First-principles data

1. tetragonal Np2BaCsO7 in P4/mmm, No. 123: r2SCAN volume 18.5 Å3/atom
2. tetragonal EuLi2SiS4 in I-42m, No. 121: r2SCAN electron eff. mass (ab plane) 0.48 m₀, me* along c 0.38 m₀
3. CaYV2O6 in P21: r2SCAN+U EFG Vzz (Ca) -2.42 ×10²¹ V/m², EFG asymmetry (Ca) 0.28, Ca quadrupolar coupling constant CQ (absolute value) 2.38 MHz, highest Ca NQR frequency 0.507 MHz, EFG Vzz (Y) -6.19 ×10²¹ V/m², EFG asymmetry (Y) 0.27
4. tetragonal RhMgLa2Sr in P4/mmm, No. 123: r2SCAN ε′(633 nm) -3.0, imaginary permittivity ε″ at 633 nm 14